Calculated properties

loss of one H atom from adsorbed CH3CH2OH to the Mo(110) surface, leaving CH3CHOH* and H*, at a C6H6 precoverage of 1.7 per nm², 1.75 nm² cell by harmonic transition-state theory on RPBE//rev-vdW-DF2 => log₁₀(k_−1/s⁻¹), reverse step, per site with θ = 1 for each reacting adsorbate, T = 300 °C 5.1